optB88-vdW//rev-vdW-DF2 predicts that the reaction 11 Al3Ti(s) + Ti(C6H6)2(g) → 12 TiC(s) + 33 Al(s) + 6 H2(g) (remark: this method missed its lab check, putting depositions too far uphill) has an electronic energy of reaction of -5.67 eV, a Gibbs free energy of reaction at 200 °C and 1 bar partial pressure of each gas of -10.53 eV, a Gibbs free energy of reaction at 300 °C and 1 bar partial pressure of each gas of -11.22 eV and a Gibbs free energy of reaction at 400 °C and 1 bar partial pressure of each gas of -11.91 eV.

harmonic transition-state theory on rev-vdW-DF2 predicts that the reaction Rh(CH2CHCH2)3* → Rh(CH2CHCH2)2* + CH2CHCH2* on Rh(111) precovered with 10.2 O per nm² (1.57 nm² cell) (remark: this method missed its lab check on clean surfaces' barriers; the path may rise further; any barrier to entering the layer is left out; only an estimate, as no saddle converged; may be too fast, as any rise to the separated fragments isn't counted) has a log10 of the reactive sticking coefficient at 300 °C, neglecting site blocking by the layer of 0.0.